Simulation summary

## ZnVO3 [C2/c, monoclinic]
r²SCAN+U results
remark: the magnetic order is undecided
maximum atomic magnetic moment μ_max: 0.82 μB
volume magnetization μ0M: 0.22 T
energy gain of the FM state over the most stable alternative spin configuration: 1 meV per magnetic atom